With DFT-PBEsol, we obtain for Au_Hg (site 4 of 4) in Hg7STe6 in I-4m2, tetragonal (1 in 14) (remark: doubtful) a total spin magnetic moment of the cell of 0.301 μB and a largest local spin magnetic moment μ_spin of 0.040 μB.
With HSE03, we obtain for N_S in MoSTe in Pnma, orthorhombic (1 in 8) (remark: doubtful) a total spin magnetic moment of the cell of 0.000 μB and a largest local spin magnetic moment μ_spin of 0.000 μB.